Calculated properties

GaMnRh₃Si (P3m1) / r2SCAN / formation energy per atom -0.72 eV atom⁻¹
BiEuO₆Sr₂ (P2₁/c) / r2SCAN / formation energy per atom -2.48 eV atom⁻¹
AlB₃MgO₉Sr₂ (P6₃/m) / r2SCAN / formation energy per atom -2.83 eV atom⁻¹
AgBa₆S₅ (P3̄m1) / PBEsol / formation energy per atom -1.78 eV atom⁻¹
GaAlTe2 (P63mc) / optB86b-vdW / formation energy per atom -0.35 eV atom⁻¹
BCTi₂ (Pmma) / r2SCAN / formation energy per atom -0.94 eV atom⁻¹
TiNbNi6 (Pmm2) / r2SCAN / formation energy per atom -0.34 eV atom⁻¹
HfIr₂O₁₂Sr₄Ta (P1̄) / r2SCAN / formation energy per atom -2.71 eV atom⁻¹
Hf₅N₈NbSc₂ (I4/mmm) / r2SCAN / formation energy per atom -1.92 eV atom⁻¹
Nb₅O₁₆Ru₃ (Cmm2) / r2SCAN / formation energy per atom -2.32 eV atom⁻¹
BaGaSc (P6̄2m) / PBEsol / formation energy per atom -0.16 eV atom⁻¹
TaAg2Al5 (Pmma) / r2SCAN / formation energy per atom -0.12 eV atom⁻¹